gaseous CHF2Cl, name: chlorodifluoromethane / binary-encounter-Bethe (BEB) theory on Hartree-Fock orbitals with an ωB97M-V threshold / peak total electron-impact ionization cross section 6.52 Å²
single Au adatom on clean α-Al2O3(0001) / DFT-PBEsol (remark: the same calculation in r2SCAN+rVV10 missed its lab check on metal adatoms) / adsorption energy from the free atom (negative if bound) -1.010 eV
short-circuited metal-insulator-metal stack (metal: Pt(111), insulator: wurtzite Al0.67Sc0.33N(0001)), 8 cation planes thick, ordered alloy with zigzag chains of the rarer cation, fcc Pt strained to fit the film, abrupt single-domain model, with 1/3 N removed and 1/3 O added for each outermost cation at its top interface, polarized toward the top interface / RPBE on r²SCAN+rVV10 geometries (remark: not checked against measurements) / out-of-plane electric field in the film (negative if it opposes the polarization) -1.7 MV/cm
a bilayer of H-MoSTe (S-Mo-Te from the bottom) on WSe2 midway between AbA BaB and AbA CbC stacking, sites lettered from the bottom, anions in capitals, strained to a common lattice / r²SCAN+rVV10 (remark: not checked against measurements) / energy relative to AbA BaB stacking 19.12 meV per unit cell / interlayer spacing between the facing atomic planes 3.256 Å / electrostatic potential step (vacuum above minus below) 1410.1 mV
4H-silicon carbide, boron at the carbon position adjacent to a fluorine interstitial, 4H polytype, charge +1, spin 1/2, on the quasi-cubic site of C, about Cs symmetry, nucleus: F with 1 B at 1.43 Å and 1 Si at 1.68 Å, part of the defect, 1.43 Å from the atom with the most spin / r²SCAN on HSE06 geometries / net spin on the atom (in its Voronoi cell) 0.048 electrons
clean Cu(111), reaction [C2H5O]* + Hf(NMe2)4 → NMe2* + [C2H5O]Hf(NMe2)3 (Hf(NMe2)4 = tetrakis(dimethylamido)hafnium) at a full inhibitor layer of ethanol (bound by EtOH → C2H5O* + ½ H2; 4.7 per nm²), less one molecule per cell,, 1.48 nm² of surface per supercell / r²SCAN+rVV10 (remark: not checked against measurements) / reaction energy (from the separated reactants to the separated products) -0.23 eV
bare Mo(110), bis(tert-butylimido)bis(dimethylamido)molybdenum adsorbed on a full inhibitor layer of acetic acid (bound by AcOH → C2H3O* + O* + ½ H2; 3.9 per nm²), less one molecule per cell,, 1.54 nm² cell, gas at 10 Pa / transition-state theory on optB88-vdW//r²SCAN+rVV10 (remark: not checked against measurements; with estimated vibrations) / log10 of the equilibrium fractional coverage by the intact molecule, ignoring reactions (250 °C) -2.8
amorphous In-Ga-Zn-O (In:Ga:Zn = 2:2:1), In atom (bonded to 6 O at 2.06 to 2.45 Å) (the higher in coupling of 2 such), quenched sample no. 6, free of defects / DFT-r2SCAN (remark: such values missed their lab check, which had only other elements; a learned potential made the glass) / quadrupole coupling C_Q of ¹¹⁵In 341 MHz / field-gradient asymmetry η 0.42
a-InGaZnO4 (cooling rate 270 K/ps), Ga atom (neighbours O at 1.82, 1.86, 1.88 and 1.90 Å; nearest metal Zn at 3.09 Å), quenched sample no. 8, free of defects / LAK ΔSCF on r²SCAN geometries (remark: not checked against measurements; a learned potential made the glass) / core-level Ga 2p binding-energy shift (relative to its element's mean in the defect-free film) 0.05 eV
solid Os2(C5HF6N2)2(CO)6 (C5HF6N2 has SMILES FC(F)(F)c1cc(C(F)(F)F)[n-]n1), molecular crystal, space group P-421m, 2 formula units per primitive cell / rev-vdW-DF2 / density 2.810 g/cm³ / lattice constant a 11.812 Å / lattice constant c 8.087 Å / lowest optical phonon wavenumber at Γ 28 cm-1
bare C54-TiSi2(001), N atom (bonded to H and 2 Si) of intact adsorbed SiMe3(NHSiMe3), coverage 0.64 per nm² / PBEsol ΔSCF on r²SCAN+rVV10 geometries (remark: not checked against measurements; the thin slab distorts; the surface is metastable, as it has a lower form; a bond of the surface opens; the hole is probably overscreened in this small cell) / core-level N 1s binding-energy shift (relative to N bonded to H and 2 Si in gaseous SiMe3(NHSiMe3), after adding the adsorbate-free surface's work function) -0.57 eV
first transition state in the aqueous cleavage of the Si-H bond of SiHF2-H by HF, 3 further explicit waters, etchant at 1 mol/L, associative path; at this point: Si-F forms and 2 H transfers / ωB97M-V/SMD//B3LYP-D4 / Si-H Wiberg bond order (bond to the leaving group) 0.89 / intrinsic atomic orbital charge on the central Si 1.50 e / intrinsic atomic orbital charge on the leaving H -0.19 e / Si-F Wiberg bond order (forming bond) 0.12
α-quartz SiO2 (P3221), interstitial P / DFT-r2SCAN (remark: this charge state isn't settled) / Bader charge of the P atom (defect charge +3) 2.13 e / Bader charge of the P atom (defect charge +2) 1.46 e / Bader charge of the P atom (defect charge +1) 0.82 e / Bader charge of the P atom (defect charge 0) 0.12 e / Bader charge of the P atom (defect charge -1) -0.53 e / Bader charge of the P atom (defect charge -3) -1.82 e
rutile-type TiO2 with 2 substitutional In on the Ti sublattice and 1 vacancy on the O sublattice per 12-formula-unit cell, lowest-energy configuration found, zero stress, space group Pm, axes of the ideal rutile cell with a ≤ b / DFT (LDA) (remark: not checked against measurements; the rutile cell can't hold a distortion that may lower it; undoped rutile TiO2 comes out much too soft; includes local shifts around the defects) / mean polar displacement of Ti along a 0.037 Å / mean polar displacement of Ti along b 0.037 Å / mean polar displacement of Ti along c 0.003 Å
gas-phase reaction BMe2Cl → BMe2 + Cl / a collision-limit estimate on CCSD(T)//PBE0-D3(BJ) (remark: not checked against measurements) / log10 of an upper bound on the high-pressure rate constant in s⁻¹ (200 °C) -39.6 / log10 of an upper bound on the high-pressure rate constant in s⁻¹ (300 °C) -29.6 / log10 of an upper bound on the high-pressure rate constant in s⁻¹ (400 °C) -22.6
m-HfO2 (101) slab in vacuum (P21/c, 5 cation layers), without adsorbed species / r²SCAN+rVV10 (remark: not checked against measurements) / spacing between cation layers 1 and 2 (counted from the face with the higher vacuum level) 1.340 Å / spacing between cation layers 2 and 3 (counted from the face with the higher vacuum level) 1.861 Å / spacing between cation layers 3 and 4 (counted from the face with the higher vacuum level) 2.051 Å / spacing between cation layers 4 and 5 (counted from the face with the higher vacuum level) 1.130 Å
an antiparallel bilayer of GaSe-type AlS on H-MoTe2 in AbA AccA stacking, sites lettered from the bottom, anions in capitals, strained to a common lattice / HSE06-D3(BJ) on r²SCAN+rVV10 geometries (remark: not checked against measurements) / electrostatic potential step (vacuum above minus below) 32.1 mV
missing O atom near the interface of amorphous HfO2 with amorphous InGaZnO4, 0.5 Å into the amorphous InGaZnO4 from interface 2, total charge +2, reaction: H in the O vacancy + H on a nearby anion → the vacancy + H2 / HISS (remark: one path at one site in one model; not checked against measurements) / reverse barrier 0.27 eV
Ca-doped tetragonal (P42/nmc) ZrO2 with Ca on 3.12% of cation sites and compensating vacancies on 1.56% of O sites, epitaxially strained to the (111) plane of the polar phase at 0% biaxial strain, in its own lowest-energy orientation, single Zr31CaO63 SQS / HSE06 on r²SCAN+rVV10 geometries (remark: not checked against measurements) / highest filled level relative to the polar Pca21 film's (aligned at the anions) -0.10 eV / lowest empty level relative to the polar Pca21 film's (aligned at the anions) 0.40 eV
the aqueous oxidation of the Si-H bond of Si(SiH3)(OH)2-H (a cluster model of silicon) by peracetic acid, 3 further explicit waters, etchant at 1 mol/L, multistep oxidation / ωB97M-V/SMD//B3LYP-D4 (remark: this method missed its lab check; in ωB97M-V/SMD it lies below a neighboring minimum, so is no barrier from that side) / Gibbs energy of the second transition state relative to the separated reactants (H transfer, 25 °C) 49.6 kJ/mol
NiAl (Pm-3m), free-standing 0.94 nm diameter [110] nanowire, 24 atoms per repeat, as Al12Ni12 / DFT-r2SCAN (remark: this method missed its lab check on elements' work functions) / work function 4.38 eV
Cu adatom on W(100) / DFT-PBEsol (remark: the same calculation in r2SCAN+rVV10 missed its lab check on barriers) / hopping diffusion barrier in the easiest direction 0.825 eV / hopping diffusion barrier in the second easiest direction 0.858 eV
one Ne atom on free-standing monolayer 1H-MoS2 with one Mo vacancy, physically adsorbed / r²SCAN+rVV10 / distance from the sheet's mid-plane 4.50 Å / lateral distance from the defect's centre 0.03 Å / Bader charge of Ne -0.01 e / shortest distance from the guest Ne to the sheet's S 3.48 Å / largest displacement of an atom of the sheet 0.00 Å / net spin moment 0.00 μB
pristine (100) surface of TiN, reaction [C4H9S]* + MoO2Br2 → Br* + [C4H9S]MoO2Br* at a full inhibitor layer of butanethiol (bound by BuSH → C4H9S* + ½ H2; 5.6 per nm²), less one molecule per cell,, 1.78 nm² of surface per supercell / optB88-vdW//r²SCAN+rVV10 (remark: not checked against measurements; a higher saddle may lie on the way; from a constrained structure, not a true saddle; the reference layer relaxed to a lower form; the top may be a constrained point on the way into the layer) / transition-state energy (relative to the separated reactants) 0.07 eV
superlattice of alternating (001) layers of anatase TiO2 and ZrO2, 1 and 1 cation planes in turn, stress-free, space group C2, the ideal anatase cell's axes a ≤ b / PBEsol on r²SCAN+rVV10 geometries (remark: not checked against measurements) / mean Born effective charge of O along a -2.85 e / mean Born effective charge of O along b -2.85 e / mean Born effective charge of O along c -2.65 e
m-ZrO2 (-111) slab in vacuum (P21/c, 5 cation layers), 2 × (O → NH) per face per cell, cell area 44 Å² / r²SCAN+rVV10 (remark: not checked against measurements; sensitive to the arrangement of H; the k-mesh can miss a band edge) / electron affinity (from the bulk band edge, mean of both faces) 1.91 eV
Mo(OH)* decomposition to MoO* + H* over Mo/N-terminated β-Mo2N(001) / optB88-vdW//rev-vdW-DF2 (remark: this method puts whole depositions too far uphill) / reaction energy (each species adsorbed separately) -0.41 eV
TiN(001)/amorphous Al2O3/TiN(001) with an excess of 5.2 O atoms nm⁻², O atom (bonded to 4 Al at 1.79 to 2.16 Å; 3.9 Å into the amorphous Al2O3 from the electrode's outer plane) in a stack / r²SCAN ΔSCF (remark: atoms' shifts narrowly missed their lab check; one small model of the interface; the stack has a lower, rebuilt form; the oxide's binding energies are probably too high) / core-level O 1s binding energy (from the Fermi level, calibrated to one measured line) 531.77 eV
aqueous ligand substitution [Ru(H2O)6]³⁺ + C2H7NO → [Ru(C2H7NO)(H2O)4]³⁺ + 2 H2O, ligand, in any protonation state: ethanolamine / ωB97M-V/SMD//B3LYP-D4 with 12 explicit outer waters (remark: this method missed its lab check; the method's mean absolute error on like measurements is 1.8 log units) / log10 of the binding constant at 25 °C 12.0 / standard Gibbs energy of reaction at 25 °C -68.6 kJ/mol
GaN (P63mc) with S on 2.08% of the N sites (9.2×10²⁰ cm⁻³), periodic array of neutral dopants, at the undoped r2SCAN lattice, no spin-orbit coupling / DFT-r2SCAN (remark: not checked against measurements) / Fermi level above the conduction band edge (undoped host with as many electrons in rigid bands) 1.173 eV / density of states at the Fermi level (undoped host with as many electrons in rigid bands) 1.7e+21 per eV per cm³
orthorhombic Hf0.5Zr0.5O2 between TiN(111) electrodes with 5.6 more O per nm², N atom (bonded to 1 Al at 2.04 Å and 5 Ti at 2.07 to 2.23 Å; bonded to the added Al; 1.0 Å into the electrode from the electrode's outer plane that the polarization points towards) at Al on Ti's site (in the electrode's outer plane that the polarization points towards) in a stack / PBEsol ΔSCF on r²SCAN geometries (remark: atoms' shifts narrowly missed their lab check; one small model of the interface; the oxide has a head-to-head domain wall) / core-level N 1s binding energy (from the Fermi level, calibrated to one measured line) 397.57 eV / core-level N 1s binding-energy shift (relative to the mean line inside the electrode without the defect) 0.33 eV / initial-state part of the N 1s shift (relative to the mean line inside the electrode without the defect) 0.14 eV / final-state (screening) part of the N 1s shift (relative to the mean line inside the electrode without the defect) 0.19 eV
F on O's site in amorphous In-Zn oxide (In:Zn = 5:1), at an O site originally bonded to Zn at 1.97 Å, Zn at 2.01 Å, In at 2.16 Å, In at 2.18 Å / HISS (remark: a learned potential made the glass; not checked against measurements; one site in one model) / reaction energy of filling the O vacancy (negative if favourable) (from ½F2, charge 0 when empty and +1 when filled, Fermi level at the conduction band minimum) -5.68 eV / reaction energy of filling the O vacancy (negative if favourable) (from ½F2, charge +2 when empty and +1 when filled, Fermi level at the conduction band minimum) -4.89 eV